Simulation summary

formula	functional	remark	result
I41/amd ZrSiO4(100) on R-3m CuInO2(01-12)	r²SCAN+rVV10	-	work of separation 1.39 J/m²; shortest distance across 2.16 Å; interface dipole 0.97 eV
Bi(0001) deposited on BaSO4(001)	r²SCAN+rVV10 with HSE06 band edges	-	electron barrier 4.26 eV
I-42m Zr3GeO8(001) on P21/c TaON(100)	r²SCAN+rVV10 with HSE06 band edges	-	valence offset (film less substrate) -1.66 eV; conduction offset (film less substrate) 0.98 eV
Os on an α-Ga2O3(11-20) substrate	r²SCAN with HSE06 band edges	this method failed its lab check	electron barrier 1.30 eV; hole barrier 3.33 eV
hexagonal MoS2(0001) grown on Cu2HgSiTe4(103)	r²SCAN+rVV10	-	work of separation 0.28 J/m²; shortest distance across 2.28 Å; interface dipole -0.10 eV
Pm-3n Nb3Pt(100) on Pnma Ba3GeO(010)	r²SCAN+rVV10 with HSE06 band edges	this method failed a lab check: a barrier's change between two metals on one substrate	electron barrier 0.60 eV; hole barrier -0.02 eV
TiSi(210) grown on HfN(100)	r²SCAN+rVV10	-	work of separation 1.99 J/m²; shortest distance across 2.17 Å; contact potential 2.29 eV
amorphous Sr0.8Mg0.2O1 on 4H-SiC	r²SCAN with hybrid band edges	a learned potential made the glass	hole barrier 1.62 eV